First-principles data

NbMoCo in P1 was studied in r²SCAN, where its average DOS within approximately ±0.4 eV of the Fermi level equals 0.995 states/eV per atom.
Mn2Co3Pt4Ni3 in P2/m (+4.5% biaxial strain in the (001) plane) was studied in r²SCAN, where its computed electronic band gap equals 0.0 eV.
Hf₆PbAs₂ in P3 was studied in PBEsol, where its mean atomic volume equals 20 Å^3/atom.
Within LDA, PdS₆Br₂ in P1̄ is found to have a hole effective mass m_h* harmonically averaged over directions of 1.307 m0.
CsRbOsO₄ in I4̄ was studied in PBEsol, where its B_0 equals 15 GPa.
FeNiSb in P6̄2m was studied in TPSS (remark: not the ground state), where its computed electronic band gap equals 0.0 eV.
Within PET-MAD-S 1.6 (machine-learned potential), B3Al4As6Sb in Imm2 is found to have a mean atomic volume of 19 Å^3/atom.
Within PET-OMat-S (machine-learned potential), AlBiS in Pnma is found to have a mean atomic volume of 28 Å^3/atom.